Simulation summary

[r²SCAN molecular dynamics] Al2O3, PKA on the Al sublattice, corundum-type, 190-atom simulation cell at 0 K, primary knock-on atom bonded to 6 O, launched ~3° off [000-1] and 61° off the vector to a bonded neighbour, aimed to miss the Al atom 3.8 Å ahead by 0.2 Å: peak kinetic energy of any non-PKA atom (14.3 eV recoil) = 2.0 eV, peak kinetic energy of any non-PKA atom (15.7 eV recoil) = 2.4 eV, peak kinetic energy of any non-PKA atom (17.2 eV recoil) = 2.9 eV, peak kinetic energy of any non-PKA atom (20.6 eV recoil) = 4.1 eV, peak kinetic energy of any non-PKA atom (24.8 eV recoil) = 5.9 eV, peak kinetic energy of any non-PKA atom (29.7 eV recoil) = 8.2 eV